Simulation summary

According to r2SCAN meta-GGA, Rh on Si's site at the perfect screw dislocation in Si (space group Fd-3m) (Burgers vector 1/2⟨110⟩, line along ⟨110⟩, core structure: glide set, reconstructed with a double period, one defect per 15.4 Å of line) (remark: this method missed its lab check) has a defect–dislocation interaction energy, attraction counted as positive, Fermi energy 0.21 eV above the valence band edge of 0.67 eV and a defect–dislocation interaction energy, attraction counted as positive, Fermi energy 0.57 eV above the valence band edge of 1.25 eV. According to HSE06 on r2SCAN geometries, N on As's site at the As core of the 30° Shockley partial in GaAs (space group F-43m) (Burgers vector 1/6⟨112⟩, line along ⟨110⟩, glide plane (111), core structure: glide set, with its core atoms paired along the line, one defect per 16.0 Å of line) (remark: the same calculation in r2SCAN missed its lab check in Si) has an E$_{b}$ to the dislocation (q = 0, E$_{b}$ > 0 attractive) of 0.64 eV. According to HSE06 on r2SCAN geometries, N on Si's site at the Si core of the basal 90° Shockley partial in SiC (space group P63mc) (4H polytype, Burgers vector 1/3⟨1-100⟩, line along ⟨11-20⟩, glide plane (0001), core structure: glide set, with the single-period reconstruction, one defect per 12.3 Å of line) (remark: the same calculation in r2SCAN missed its lab check in Si; the clean core has a lower form, which was corrected for) has an E$_{b}$ to the dislocation (E$_{b}$ > 0 attractive), E$_{F}$ at midgap, q$_{core}$ = 0, q$_{bulk}$ = +1 of 3.18 eV, an E$_{b}$ to the dislocation (q = +1, E$_{b}$ > 0 attractive) of 2.73 eV, an E$_{b}$ to the dislocation (q = 0, E$_{b}$ > 0 attractive) of 3.44 eV and an E$_{b}$ to the dislocation (q = -1, E$_{b}$ > 0 attractive) of 3.73 eV.